## Si [Fd-3m, #227], (111) cleavage through a layer of substitutional Ge on Si sites, 1.95 Ge atoms/nm² (1 per 4 primitive surface cells), charge-neutral supercell, cleaved between atomic layers 2.36 Å apart
HSE06 on r2SCAN geometries results
remark: not checked against measurements; may depend on the slab's thickness; less certain, as the guest may lift the face's reconstruction
change in the relaxed work of separation per Ge atom (its segregation energy from the crystal to the new surface, negative if it embrittles): -0.24 eV
relative change in the relaxed work of separation (from the pure crystal's): -2.4 %
relaxed work of separation (both faces together): 2.98 J/m²